crystal  space group  functional  remark  energy of mixing from SnSe and GeSe in the Pnma structure [meV/atom]
GeSe$_{4}$Sn$_{3}$  #36  DFT (LDA)  doubtful: it includes the strain energy of another functional's geometry  3.824